[PBE+D3] Cu2CdZnO4 (Pm, #6): mean density of states in a window of roughly ±0.2 eV centred on E_F = 0.758 states/eV per atom
[GGA-PBEsol] Pt2GeSi (Pmc21, #26), +1.5% biaxial strain in the (001) plane: mean density of states in a window of roughly ±0.2 eV centred on E_F = 0.264 states/eV per atom
[rSCAN] Zr2AgCuSi4 (P-4m2, #115), +1% uniaxial strain along [110]: mean density of states in a window of roughly ±0.2 eV centred on E_F = 0.384 states/eV per atom
[GGA-PBEsol] Hf3TaS6Se2, sheet: mean density of states in a window of roughly ±0.2 eV centred on E_F = 0.287 states/eV per atom
[r2SCAN meta-GGA] CoNi2Si (Fm-3m, #225): mean density of states in a window of roughly ±0.2 eV centred on E_F = 1.287 states/eV per atom, average Fermi velocity = 2.199 10⁵ m/s, spin polarization P close to the Fermi level = -65.12 %, maximum atom-resolved spin moment = 1.721 μB
[GGA-PBEsol] Hf3Nb3C4 (P3m1), at 2.5 GPa: mean density of states in a window of roughly ±0.2 eV centred on E_F = 0.493 states/eV per atom
[DFT-LDA] CdSc2SnO6 (P-6m2, #187), on the lattice of CdIn2SnO6: mean density of states in a window of roughly ±0.2 eV centred on E_F = 0.082 states/eV per atom
[r2SCAN+D3(BJ)-ATM] LiHgB2C2 (P-3m1, #164): mean density of states in a window of roughly ±0.2 eV centred on E_F = 0.222 states/eV per atom
[r2SCAN meta-GGA] LiAuTaCl6 (R3, #146), at 1.5 GPa: mean density of states in a window of roughly ±0.2 eV centred on E_F = 0.598 states/eV per atom
[rSCAN] LaPt5 (P6/mmm): mean density of states in a window of roughly ±0.2 eV centred on E_F = 0.676 states/eV per atom
[GGA-PBEsol] MnFeCo4Ni2 (P3m1, #156), +2% biaxial strain in the (0001) plane, other dimensions held: mean density of states in a window of roughly ±0.2 eV centred on E_F = 1.143 states/eV per atom, spin polarization P close to the Fermi level = -32.91 %, maximum atom-resolved spin moment = 2.434 μB, E(ε) − E(0) = 14.05 meV per atom, average of the two in-plane principal stresses (tension taken as positive) = 10.13 GPa
[GGA-PBEsol] TaNbC2 (Imm2, #44): mean density of states in a window of roughly ±0.2 eV centred on E_F = 0.812 states/eV per atom, average Fermi velocity = 3.273 10⁵ m/s, polycrystalline shear modulus in the Voigt-Reuss-Hill approximation = 127.6 GPa, E_Hill = 335.1 GPa, Voigt-Reuss-Hill Poisson ratio ν_VRH = 0.313, v_L (polycrystal) = 6.561 km/s
[SCAN] TaTi2Se6 (C2/m, #12): mean density of states in a window of roughly ±0.2 eV centred on E_F = 0.407 states/eV per atom
[r2SCAN meta-GGA] Sr2IrO2S2 (I4/mmm, #139): mean density of states in a window of roughly ±0.2 eV centred on E_F = 0.420 states/eV per atom, spin polarization P close to the Fermi level = -69.97 %, maximum atom-resolved spin moment = 0.603 μB
[GGA-PBE] ZrTiN2 (R-3m, #166), -0.8% biaxial strain in the (0001) plane: mean density of states in a window of roughly ±0.2 eV centred on E_F = 0.378 states/eV per atom
[GGA-PBE] NiCuSi4 (P4/mmm, #123), at 6 GPa (remark: doubtful): mean density of states in a window of roughly ±0.2 eV centred on E_F = 0.343 states/eV per atom
[GGA-PBEsol] Sc2C2IBr, two-dimensional (2D) nanosheet, on the lattice of Y2C2IBr: mean density of states in a window of roughly ±0.2 eV centred on E_F = 0.383 states/eV per atom
[GGA-PBEsol] AlWCP (P3m1): mean density of states in a window of roughly ±0.2 eV centred on E_F = 0.535 states/eV per atom, average Fermi velocity = 5.829 10⁵ m/s, intraband plasma frequency ω_p (isotropic average) = 6.015 eV, intraband plasma frequency ω_p (E ∥ ab) = 4.714 eV, ω_p ∥ c = 8.008 eV, direction-averaged ρλ = 8.989 10⁻¹⁶ Ω m²
[PBEsol+D3] cubic Laves phase CaAl2, at 1 GPa: mean density of states in a window of roughly ±0.2 eV centred on E_F = 0.445 states/eV per atom
[SCAN] rutile tungsten dioxide (remark: doubtful): mean density of states in a window of roughly ±0.2 eV centred on E_F = 0.281 states/eV per atom
[DFT-LDA] Sc4TiN4P (Cm, #8), -4.5% biaxial strain in the (100) plane: mean density of states in a window of roughly ±0.2 eV centred on E_F = 0.207 states/eV per atom
[PBE+D3(BJ)] MgCu3S4 (P4mm, #99), at 4 GPa: mean density of states in a window of roughly ±0.2 eV centred on E_F = 0.339 states/eV per atom
[r2SCAN meta-GGA] HfZrN2 (P-3m1, #164), on the lattice of HfMoN2: mean density of states in a window of roughly ±0.2 eV centred on E_F = 0.414 states/eV per atom, average Fermi velocity = 4.615 10⁵ m/s
[RPBE] PtNi3Sn4 (R3m, #160): mean density of states in a window of roughly ±0.2 eV centred on E_F = 0.433 states/eV per atom